Computed values

## Ca2Pd [I4/mmm], wavelength: 633, thickness: 10
PBEsol, from the optical spectrum results
free-carrier plasma energy: 4.03 eV

## YbPtGe [Pnma, no. 62]
r2SCAN results
E_form: -1.1 eV per atom